Simulation summary

| Crystal | Space group | System | Method | Remark | Result |
|---|---|---|---|---|---|
| gas-phase reaction Fe(CO)5 → Fe(CO)4 + CO | - | - | a collision-limit estimate on ωB97M-V//PBE0-D3(BJ) | not checked against measurements; unsure, as CCSD(T) disagrees; a ground state's spin is unsure | upper bound on log10(k∞/s⁻¹) at 200 °C 4.9; upper bound on log10(k∞/s⁻¹) at 300 °C 7.4; upper bound on log10(k∞/s⁻¹) at 400 °C 9.2 |
| a-InGaZnO4 cooled at a rate of 270 × 10¹² K/s | - | O atom (bonded to 2 In and 1 Zn; 2.89 Å from the defect) at an O vacancy holding two H (charge 0; as two H on metals; the missing O was bonded to 2 In and 2 Ga; nearest metals Ga at 1.8 Å, In at 2.1 Å, Ga at 2.4 Å, In at 2.5 Å and In at 3.6 Å) | DFT-r2SCAN | such values missed their lab check; a learned potential made the glass | oxygen-17 quadrupolar coupling C_Q 5.92 MHz; electric-field-gradient (EFG) asymmetry η 0.26 |
| orthorhombic Hf1 Si2 | Cmcm | off-stoichiometric, +0.2 at.% Si | PBEsol + transition-state theory with r²SCAN vibrations | the same calculation in r2SCAN missed its lab check on diffusion in compounds; a lower path may exist | diffusion activation energy Q in the b direction at 300 °C for net transport of entire formula units (not tracer diffusion) 6.49 eV; log10 D_b of whole formula units (D_b in cm²/s, net transport along b, not tracer) at 100 °C -86.7; log10 D_b of whole formula units (D_b in cm²/s, net transport along b, not tracer) at 300 °C -56.1; log10 D_b of whole formula units (D_b in cm²/s, net transport along b, not tracer) at 400 °C -47.6 |
| H-capped Si(111) (every first-layer Si bearing a single H) | - | ordered monolayer of the alkene C12H7F17 (Si-H* + R-CH=CH2 → Si-CH2CH2R*, R = 1H,1H,2H,2H-perfluorodecyl), 3.13 × 10¹⁴ molecules/cm², 2 per cell | BEEF-vdW on rev-vdW-DF2 geometries | not checked against measurements | reaction energy per molecule relative to the uncoated surface and gas-phase molecules (negative = favorable) -2.06 eV |
| hydroxylated (-111) surface of monoclinic HfO2 with 2.3 terminal OH/nm² and 2.3 bridging OH/nm² | - | band of the bend of OH bonded to two Hf (mixed with the rock of CH3 bonded to Si; the lower in wavenumber of 2 such; one mode per cell) at the reacting site after the step O-H* + SiMe3Cl → O-SiMe3* + HCl, cell area 1.3 nm² | rev-vdW-DF2 | such values missed their lab check in r2SCAN+rVV10; the product may have lower forms | harmonic vibrational frequency 740 cm^-1 |
| a-Al2O3 (7.2 OH/nm²) | - | reaction C6H5S* + H* → PhSH at a full inhibitor layer of benzenethiol (bound by PhSH + OH* → C6H5S* + H2O; 2.7 per nm²), 1.11 nm² supercell | r²SCAN+rVV10 | one patch of a glass that a learned potential made; the reference surface relaxed to a lower form; the slab has a lower form | Bader partial charge on the reacting Al atom in the transition-state structure 2.57 e; Bader partial charge on the reacting O atom in the transition-state structure -1.58 e; Bader partial charge on the reacting H atom in the transition-state structure 0.42 e; Bader partial charge on the reacting S atom in the transition-state structure -0.45 e |
| TaC | Fm-3m | Cu migration by the vacancy mechanism, on Ta's site, paired with a vacancy of Ta | DFT-r2SCAN | - | net atomic charge of Cu from Bader analysis, lowest-energy state 0.66 e; m_Cu, lowest-energy state 0.0 Bohr magnetons; ΔV_rel (ground state) -2.5 Å^3; shortest Cu–C interatomic distance in the most stable configuration 2.08 angstrom |
| Sn–O bond cleavage in Sn(OH)3-OSn(OH)3 (a cluster model of SnO2) by H2PO4⁻ in aqueous solution | - | 3 additional explicit water molecules, 1 M etchant, pathway in which the metal first binds the incoming group | PBE0-D3(BJ)/SMD//B3LYP-D4 | this method missed its lab check; the metal has fewer neighbors than in many solids, so may react far more easily than its film; the metal may hold too few waters; ωB97M-V's barriers on metals are below measured ones; forms with a further bridge, which can be much lower, were left out | overall free-energy barrier ΔG‡ (25 °C, largest climb from the reactants or any earlier minimum) 38.0 kJ/mol; base-10 logarithm of the per-bond Eyring rate in s⁻¹ at 25 °C and an etchant concentration of 1 mol L⁻¹ 6.1 |